Computed values

We ran HSE06 on r2SCAN geometries on a Zn atom (bonded to 4 O; 3.11 Å from the defect) at two interstitial H from a split H2 (charge 0; as one H on metal and a hydroxyl; the metals nearest to either H are Zn at 1.7 Å, Zn at 1.7 Å, Zn at 2.3 Å, Zn at 2.4 Å and Zn at 2.6 Å) in amorphous In-Zn oxide (In:Zn = 1:5) (remark: such values missed their lab check; a learned potential made the glass) and found that its zinc-67 quadrupolar coupling C_Q is 21.6 MHz.
When a Zn atom (bonded to 4 O; 3.91 Å from the defect) (the higher in coupling of 2 such) at an O vacancy (charge +2; the missing O was bonded to 1 Ga and 3 Zn; nearest metals Ga at 2.1 Å, Zn at 2.3 Å, Zn at 2.4 Å, Zn at 2.5 Å and Zn at 3.2 Å) in amorphous Ga-Zn mixed oxide with a molar Ga-to-Zn ratio of 1:2 is calculated with LAK on r2SCAN geometries (remark: such values missed their lab check; a learned potential made the glass), the zinc-67 quadrupolar coupling C_Q is 27.2 MHz.